Simulation summary

Q: What does HSE06 (on a learned potential's structures, which DFT didn't relax again where its forces were small, with any size correction from that potential's own relaxations, and in HSE06's lattice) give for inverse spinel FeGa₂O₄ (Imma, no. 74)?
A: The HSE06-calculated migration energy Em of Cu_i along the easiest route is 0.474 eV.

Task: estimate the r2SCAN result for Bi₂Ga₄O₉ (Pbam, no. 55).
Answer: Wulff shape elongation 1.15, flatness of the equilibrium crystal shape 1.18, area-weighted mean surface energy from the Wulff construction 0.998 J m⁻², E_f of a 5 nm nanoparticle -1.734 eV per atom and degree of sphericity of the equilibrium crystal habit 0.91

Q: What does r2SCAN give for ordered Ga₀.₂₅Al₀.₇₅Sb (P-43m, no. 215)?
A: The ΔEf is -0.26 eV per atom.

Q: What does r²SCAN+rVV10 give for Bi₄Se₇Si (P-3m1, no. 164)?
A: The bulk elastic modulus is 36 GPa.

Task: estimate the r2SCAN result for Tb4Ru3Cu (P4/mmm).
Answer: bulk elastic modulus 110 GPa

Task: estimate the HSE06 result for AuMg₄O₁₆Ti₅ (P1, no. 1).
Answer: calculated Eg^dir 2.03 eV

Task: estimate the r²SCAN+U result for Cu₈O₁₆Sr₇V (Imm2, no. 44) (remark: the magnetic order is undecided).
Answer: maximum local moment m_max 1.56 μ_B, saturation magnetic polarisation Js 0.06 T, Fermi-level spin polarization magnitude 2 % and FM stabilisation energy against the most favourable competing order -2 meV per magnetic atom

Q: What does r2SCAN give for the (100) face of Bi₁₆O₄₀S₇Si (P1, no. 1)?
A: The surface energy per unit area is 0.53 J m⁻².

Task: estimate the r²SCAN+rVV10 result for Co₂GaNb (Fm-3m, no. 225).
Answer: bulk elastic modulus 212 GPa

Task: estimate the r2SCAN result for the (0001) surface of NdHfSbO6 (P312).
Answer: surface energy per unit area 1.21 J m⁻²

Q: What does r²SCAN+U give for Co₈F₄O₁₆P₃Sb (P1, no. 1)?
A: The calculated Eg^dir is 3.03 eV and the calculated SOC-corrected band gap is 2.96 eV.

Task: estimate the r2SCAN result for Sc17OsMo3O36 (P1).
Answer: bulk elastic modulus 182 GPa

Task: estimate the HSE06 with spin-orbit coupling where it matters, averaged at 300 K, over all directions result for AlSb.
Answer: direction-averaged hole mass from HSE06 0.38 mₑ
Measurements on it find a hole mass of 0.39 m_e.

Q: What does HSE06 give for Cs₂Se₄Si (C2/m, no. 12)?
A: The calculated Eg^dir is 2.98 eV.

Task: estimate the r²SCAN+rVV10 result for K2NiF4-type F₄Rb₂Zn (I4/mmm, no. 139).
Answer: shear elastic modulus 19.9 GPa and E 52.9 GPa

Task: estimate the r²SCAN+rVV10 result for hexagonal B₂Hf.
Answer: Wulff shape elongation 1, flatness of the equilibrium crystal shape 1.02, area-weighted mean surface energy from the Wulff construction 3.522 J m⁻², E_f of a 5 nm nanoparticle -0.821 eV per atom and degree of sphericity of the equilibrium crystal habit 0.94

Q: What does r2SCAN give for Lu2Ir3Al (P63/mmc)?
A: The ΔEf is -1.04 eV per atom.

Q: What does HSE06 give for ScZn8In7P8S8 (P1)?
A: The calculated SOC-corrected band gap is 1.86 eV, the calculated density is 4.21 g/cm^3 and the energy above the convex hull of competing phases is 94 meV atom⁻¹.

Q: What does HSE06 give for Ba₃Mn₂O₈ (R-3m, no. 166)?
A: The calculated Eg^dir is 3.68 eV.

Task: estimate the r²SCAN+rVV10 result for the (111) face of Cl₆Cs₂LiSb (Fm-3m, no. 225) (remark: may be polar).
Answer: surface energy per unit area 0.42 J m⁻²

Q: What does r2SCAN give for the (520) face of Al₂Mg₃ (P4₁32, no. 213)?
A: The surface energy per unit area is 0.83 J m⁻².

Task: estimate the r2SCAN result for Ir₄Ta₁₁ (P4₂/mnm, no. 136).
Answer: bulk elastic modulus 259 GPa

Q: What does r2SCAN give for NdPdSb (P6₃/mmc, no. 194) (remark: 4f moments left out)?
A: The net magnetic moment μ is 0.00 μ_B/atom.

Task: estimate the HSE06 result for Al₂Te₃ (Cc, no. 9).
Answer: calculated Eg^dir 2.24 eV and calculated SOC-corrected band gap 1.93 eV
When Al2Te3 (phase not stated) is measured, the band gap is 2.5 eV. When Al2Te3 (wurtzite, P63mc) is measured, the optical gap is 2.2 eV (300 K).